Computed values

Within hybrid DFT (HSE06), CaLaSbTe in R3m is found to have a calculated VBM–CBM gap of 0.9 eV.
Within MN15, MgZn2SeTe2 in Imm2 is found to have a calculated VBM–CBM gap of 3.5 eV.
Within hybrid DFT (HSE06), Y3PdAl5 in P-62m is found to have a calculated VBM–CBM gap of 0.0 eV.
Within hybrid DFT (HSE06), Ag2TaAsO6 in P-1 is found to have a calculated VBM–CBM gap of 3.2 eV.
Within evGW@r2SCAN, CsAlSe2 in C2/c is found to have a calculated VBM–CBM gap of 5.1 eV.
Li2GeF6 in P-31m was studied in DD-RSH-CAM, where its calculated VBM–CBM gap equals 13.8 eV.
Within DD-RSH-CAM, ZnAl2Se4 in P-42m is found to have a calculated VBM–CBM gap of 3.5 eV. When ZnAl2Se4 (I-4) is measured, the band gap is 3.68 eV (single crystal, 10 K, direct, from A exciton series limit, E||c, excitonic reflection spectra).
Within hybrid DFT (HSE06), GaAl2BAs4 in Pm is found to have a calculated VBM–CBM gap of 1.5 eV.